Simulation summary

At the MACE-MPA-0 (machine-learned potential) level, In(Ni)× in cubic LiZrNiIn in No. 216 (32-atom supercell, referenced to the pure elements) shows an energy of formation of 1.4 eV.